{"formula": "hexagonal La2O3", "case": "antimony incorporated on the lanthanum sublattice (Sb_La), charge -1, spin 1/2, about Cs symmetry, nucleus: La with 7 O at 2.36 to 2.79 Å, 3.48 Å from the atom with the most spin, mean of 2 alike", "xc": "DD-PBE0 on HSE06 geometries", "remark": "this charge is never the stable one; the isotropic part lacks core polarization", "isotropic HFCC for lanthanum-139 [MHz]": 5.86, "b(¹³⁹La) (A∥ = a_iso + 2b) [MHz]": 4.27}
{"formula": "α-Al2O3", "case": "lanthanum–copper complex (La_Al–Cu_i), charge 0, spin 1/2, about C1 symmetry, nucleus: La with 9 O at 2.15 to 2.95 Å, part of the defect, 2.78 Å from the atom with the most spin", "xc": "PBEsol on HSE06 geometries", "remark": "hardly checked against measurements for such a metal; this charge is never the stable one; the isotropic part lacks core polarization", "isotropic HFCC for lanthanum-139 [MHz]": 146, "b(¹³⁹La) (A∥ = a_iso + 2b) [MHz]": 17.3}